First-principles data

## CoNi9Ga2 [P4/mmm]
DFT (r2SCAN) results
bulk modulus: 208 GPa

## trigonal Cu2MgS2 [P-3m1, trigonal]
DFT (r2SCAN) results
bulk modulus: 91 GPa